compound, space group, system, method, d_min(S-W) [Å], S offset from the nearest ideal W position [Å]
W, Pm3̄n, "Sᵢ, most favorable position, S 5-fold coordinated by W", r2SCAN meta-GGA, 2.21, 1.79